Computed values

1. (0001)-oriented β-Si₃N₄ capped with Cl and NH at respective areal densities of 6.0 and 6.0 per nm², etch step (*N)2(*NH)SiCl + H2O(g) → (*N)2SiCl(OH)···*NH2 (H2O adding across the Si-N back bond (to *NH)), simulation cell of 1.50 nm²: r2SCAN+rVV10 (remark: one edge is a state of the slab's back) highest occupied level of the slab (before the step, relative to vacuum) -6.42 eV, lowest unoccupied level of the slab (before the step, relative to vacuum) -1.85 eV
2. α-cristobalite SiO2(101) with 4.9 Cl per nm², etch step (*O)SiCl3 + HF(g) → *OH + SiCl3F(g) (HF breaking the last Si-O back bond; once the site has reacted with 2 HCl), 1.63 nm² cell: r2SCAN+rVV10 highest occupied level of the slab (after the step, with any gaseous product gone, relative to vacuum) -8.51 eV, lowest unoccupied level of the slab (after the step, with any gaseous product gone, relative to vacuum) -1.81 eV, change in the cell's outward dipole (after the step, with any gaseous product gone, from the surface before the step) -0.10 e Å
3. (100)-oriented germanium (2×1 surface, 1 OH + 1 H on each dimer, all OH on one side of the dimer row), etch step (*Ge)2(*GeH)Ge(OH) + HBr(g) → (*Ge)2GeBr(OH) + *GeH2 (HBr breaking the Ge-Ge dimer bond), at the Ge that loses its 2.51 Å bond, starting from O at 1.80 Å and Ge at 2.44, 2.45, 2.51 Å, 1.28 nm² surface cell: r2SCAN+rVV10 (remark: its k-points omit Γ, so the gap may be too wide) highest occupied level of the slab (before the step, relative to vacuum) -5.08 eV, lowest unoccupied level of the slab (before the step, relative to vacuum) -3.68 eV
4. amorphous Si₂N₂O surface with 1.7 NH₂/nm², 3.4 OH/nm² and 3.4 NH/nm², etch step (*N)(*O)2SiF + HF(g) + HF(g) → (*O)2SiF2 + *NH + HF(g) (HF breaking the Si-N back bond, with a second HF as the proton's relay), Si with F at 1.59 Å, O at 1.62 and 1.62 Å and N at 1.70 Å in the initial state, 1.70 Å bond ruptured, 1.18 nm² per cell: HSE06-D3(BJ)//r2SCAN+rVV10 (remark: one patch of a glass that a learned potential made; one site of one small amorphous model; the surface is metastable, as it has a lower form) highest occupied level of the slab (before the step, relative to vacuum) -6.69 eV, lowest unoccupied level of the slab (before the step, relative to vacuum) -1.42 eV